DFT results

compound, space group, system, functional, remark, enthalpy of formation [eV per atom]
InAlS₃, Pm-3m, -, DFT-PBEsol, -, -0.3
Hg₅Mg₂Te₇, R-3m, -, DFT-PBEsol, -, -0.3
VSnNbS₆, Cm, -, r2SCAN+D3(BJ), doubtful: it includes the strain energy of another functional's geometry, -0.8
MgCd2HgTe4, P3m1, P3m1 order with 10% unlike pairs, hybrid DFT (HSE06), -, -0.6